First-principles data

HSE06 run on monoclinic W3TaSSe7 (Pm), neutral Se-site vacancy (V_Se) (site 2 of 7), 24 atoms per supercell finished: density of states within about 0.4 eV of the Fermi energy = 0.136 states/eV per atom
PBEsol run on tetragonal Pt12Mg3Ge (P4/mmm), neutral Ge-on-Pt antisite defect (Ge_Pt) (site 2 of 5), 32 atoms per supercell finished: density of states within about 0.4 eV of the Fermi energy = 0.636 states/eV per atom
r²SCAN run on Ni2InO4 (I41/amd), Cu substituting for Ni, 1 in 8 (remark: doubtful) finished: density of states within about 0.4 eV of the Fermi energy = 0.336 states/eV per atom, spin polarization near the Fermi level = 96.14 %, net spin magnetization integrated over the cell = 9 μ_B, maximum site-projected spin moment = 1.403 μ_B
HSE06 run on tetragonal Sn4Ir3RhCa2 (P-4m2), neutral Ir-site vacancy (V_Ir) (4-fold site), 30 atoms per supercell finished: density of states within about 0.4 eV of the Fermi energy = 0.389 states/eV per atom
HISS run on VPd3 (Pm-3m) (remark: doubtful: the run may have ended in a false, metastable or unconverged electronic or spin state) finished: density of states within about 0.4 eV of the Fermi energy = 0.580 states/eV per atom, spin polarization near the Fermi level = -10.93 %, maximum site-projected spin moment = 2.435 μ_B
HSE06 run on tetragonal NiMgSi3 (I4mm), neutral Si-on-Mg antisite defect (Si_Mg), 25 atoms per supercell finished: density of states within about 0.4 eV of the Fermi energy = 0.227 states/eV per atom
r2SCAN+SOC run on rhombohedral Cu9Zr2Y (R-3m) finished: density of states within about 0.4 eV of the Fermi energy = 0.653 states/eV per atom
PBEsol run on trigonal Co5RhRu2 (P3m1), Fe on the Ru site (Fe_Ru) (site 1 of 2), 25% Fe-doped (remark: doubtful) finished: density of states within about 0.4 eV of the Fermi energy = 1.234 states/eV per atom, spin polarization near the Fermi level = -12.10 %, net spin magnetization integrated over the cell = 15.45 μ_B, maximum site-projected spin moment = 2.351 μ_B
HSE06 run on ScPd (Pm-3m), neutral Sc vacancy, 32-atom cell finished: density of states within about 0.4 eV of the Fermi energy = 0.508 states/eV per atom
PBEsol run on Ca3LaPd4 (P4/mmm), Sr substituting for La, 1 in 4 finished: density of states within about 0.4 eV of the Fermi energy = 0.356 states/eV per atom
r2SCAN+rVV10 run on tetragonal PdCu2GeSe4 (I-42m), As on the Se site (As_Se), 1 of 16 replaced finished: density of states within about 0.4 eV of the Fermi energy = 0.522 states/eV per atom
PBEsol run on Ce-Fe-Co compound Ce2Fe12Co5 (R-3m, #166), neutral Ce-on-Co antisite defect (10-fold site), 38 atoms/cell (remark: doubtful) finished: density of states within about 0.4 eV of the Fermi energy = 1.363 states/eV per atom, spin polarization near the Fermi level = -28.09 %, net spin magnetization integrated over the cell = 56.52 μ_B, maximum site-projected spin moment = 2.177 μ_B
HSE06 run on tetragonal NiMgSi (I4/mmm) finished: density of states within about 0.4 eV of the Fermi energy = 0.335 states/eV per atom
r²SCAN run on orthorhombic TaZr2CrC4 (Cmmm), neutral C-site vacancy (V_C) (next to 1 Cr, 1 Ta and 4 Zr), 32 atoms per supercell finished: density of states within about 0.4 eV of the Fermi energy = 0.233 states/eV per atom, spin polarization near the Fermi level = 20.19 %, net spin magnetization integrated over the cell = 9.729 μ_B, maximum site-projected spin moment = 2.457 μ_B
PBEsol run on Co3Ga3Ge (R-3m), neutral Ge-on-Co antisite, 28-atom cell finished: density of states within about 0.4 eV of the Fermi energy = 0.587 states/eV per atom, spin polarization near the Fermi level = -3.63 %, net spin magnetization integrated over the cell = 1.949 μ_B, maximum site-projected spin moment = 0.272 μ_B
PBEsol run on L12 Ni3Sn (Pm-3m), Y substituting for Sn, 1 in 8 finished: density of states within about 0.4 eV of the Fermi energy = 0.869 states/eV per atom